* Zr2TiGe2 [P4/mbm], on the lattice of Zr2TiSi2: r2SCAN density of states within about 0.2 eV of the Fermi level 0.905 states/eV per atom
* Mg2Cu3Si-type Co3Mn2Ge, -0.5% biaxial strain in the (11-20) plane: HSE06 density of states within about 0.4 eV of the Fermi level 0.311 states/eV per atom, spin polarisation near the Fermi level -14.48 %, largest spin moment on one atom 4.176 μB, energy relative to the unstrained cell 0.491 meV/atom, mean in-plane stress, positive in tension -1.333 GPa
* AgCo2Nb [P4/mmm], P4/mmm order with 67% unlike pairs: r2SCAN volume 13.4 Å³/atom
* Si [C2/m], +3.6% biaxial strain in the (010) plane, other dimensions held: PBEsol (remark: without LO-TO splitting) top optical phonon 490 cm-1; vs measured: unstrained Si (diamond, Fd-3m): highest zone-centre phonon 520.2 cm⁻¹ (single crystal, 298 K, Raman scattering)
* C4H5NO4S [P-1], +4.5% biaxial strain in the (001) plane, other dimensions held: r2SCAN+rVV10 energy relative to the unstrained cell 3.173 meV/atom, mean in-plane stress, positive in tension 0.969 GPa
* Ta2La3N5O2 [I4/mmm]: SCAN calculated band gap 0.78 eV
* Mn4GeC2As [P-6m2]: MACE-MPA-0 (machine-learned potential) (remark: without LO-TO splitting) top optical phonon 439 cm-1
* ZnNi3O7 [R-3], +2% biaxial strain in the (0001) plane: PBEsol (remark: doubtful) hole mass (harmonic mean over directions) 5.492 m_e
* SnCa6SiO2 [P4/mmm], P4/mmm order with 33% unlike pairs: PET-OMat-S (machine-learned potential) volume 21.9 Å³/atom
* Bi2SeO6 [Ccce]: PBEsol volume 13.8 Å³/atom
* Ga2AgMgBa [F222]: PET-OMat-S (machine-learned potential) shear modulus (Hill average) 16.86 GPa, Young's modulus (Hill average) 44.39 GPa, Poisson's ratio (Hill average) 0.317, longitudinal speed of sound in a polycrystal 3.407 km/s, transverse speed of sound in a polycrystal 1.765 km/s, elastic Debye temperature 200.9 K
* Cu2RhI6 [R-3]: r2SCAN+D3(BJ) (remark: without LO-TO splitting) top optical phonon 207 cm-1